Calculated properties

Q: What does rev-vdW-DF2 give for the reaction CH3C(CH)O* + O* → CH3C(C)O* + OH* on Mo(110) (remark: not checked against measurements)?
A: The surface reaction energy ΔE, each adsorbate in its own cell is 0.79 eV.

Task: estimate the rev-vdW-DF2 result for the reaction N2H4* → 2 NH2* on Ru(0001) precovered with 1.3 (EtCp) per nm² (1.59 nm² cell) (remark: not checked against measurements).
Answer: surface reaction energy ΔE, each adsorbate in its own cell -1.70 eV